Calculations on the C12A7 (100) surface in I-4 with r2SCAN yield a surface energy of 1.2 J/m2.
With PBEsol, we obtain for the La3Ir2B2N3 (001) surface in I4/mmm a surface energy of 0.9 J/m2.
Calculations on the SrLaZnRuO6 (010) surface in P21 with r2SCAN (remark: may be polar) yield a surface energy of 1.3 J/m2.
With r2SCAN+rVV10, we obtain for the LaCuSe2 (011) surface in P21/c a surface energy of 0.6 J/m2.
With r2SCAN, we obtain for the potassium orthostannate (101) surface in P-1 a surface energy of 0.4 J/m2.
Calculations on the Co2TiSn (210) surface in P4/mmm with r2SCAN yield a surface energy of 1.7 J/m2.
Calculations on the NiMnV4O12 (10-1) surface in P-1 with r2SCAN+U yield a surface energy of 0.8 J/m2.
With r2SCAN+rVV10, we obtain for the Ca2CdZn2Se5 (118) surface in I-4m2 a surface energy of 0.5 J/m2.
With r2SCAN, we obtain for the delta-chromium (310) surface (spin-paired calculation) a surface energy of 3.8 J/m2. In the lab, Cr (bcc, Im-3m) shows a mean surface energy of 2.2 J/m².
Calculations on the YTiSbO6 (0001) surface in P312 with r2SCAN+rVV10 yield a surface energy of 1.5 J/m2.
Calculations on the (10-11) surface of Ni25Si9 in P-3 (no spin) with r2SCAN yield a surface energy of 2.3 J/m2.
With r2SCAN, we obtain for the BiGaO3 (11-23) surface in R3m a surface energy of 1.0 J/m2.